GaP in P63/mmc, No. 194 by r2SCAN+rVV10 => computed band-gap energy 0.90 eV [experiment: GaP (phase not stated): band gap = 2.24 eV (indirect, fundamental absorption edge)]
Ga3InN4 in Amm2, No. 38, -1% biaxial strain in the (010) plane by PBE => hole effective mass (harmonic mean over directions) 0.249 mₑ, strain-induced change in total energy 2.678 meV/atom, mean in-plane stress σ_∥ (positive = tensile) -3.247 GPa
Hf3Se8Zr in P-1, No. 2 by PET-MAD-S 1.6+D3(BJ) (machine-learned potential) => ΔH_f -1.56 eV per atom
TiSiC2 in P-6m2 by rev-vdW-DF2 => atomic volume 11.4 A^3/atom
C2MnN2S2, two-dimensional (2D) nanosheet by LDA => net magnetization 0.14 μ_B/atom
Ba2O6SnTi in P4/mmm, No. 123 by PBEsol => computed band-gap energy 1.87 eV
Cl3Cs2I3Zr in R3m, No. 160 by PBE (remark: doubtful) => electron effective mass m* 1.62 mₑ
YN in P63/mmc, started as wurtzite by PBEsol => ΔH_f -1.76 eV per atom [experiment: YN (fcc, Fm-3m): formation enthalpy = -71.5 kcal/mol (298 K)]
SnGe in P63mc by PBEsol => Debye temperature derived from elastic moduli 258.9 K
IrPtRuW in Pmm2, No. 25 by r2SCAN => ΔH_f -0.19 eV per atom
defect chalcopyrite In2Se4Zn by HSE06@PBE => computed band-gap energy 1.70 eV [experiment: band gap = 1.74 eV (thiogallate, 300 K, indirect, optical)]
AsCd4Cl2P in P1, No. 1 by PBEsol => ΔH_f -0.37 eV per atom